[DFT-HSE06] lithium oxide (#225), Se_Li center, 1/16 substitution: mean distance between the dopant and its 4 nearest neighbours = 2.236 Å, volume change per atom = 14.84 %